{"compound": "GaAlSb₂", "space_group": "P4̄m2", "system": "platinum atom occupying an aluminum lattice site (PtAl), an ordered alloy", "method": "r2SCAN+rVV10", "remark": "this charge state isn't settled", "distance between Pt and its nearest neighbor Sb in the 0 charge state [Å]": 2.57, "off-center displacement of Pt (charge state 0) [Å]": 0.12, "distance between Pt and its nearest neighbor Sb in the -1 charge state [Å]": 2.57, "off-center displacement of Pt (charge state -1) [Å]": 0.08}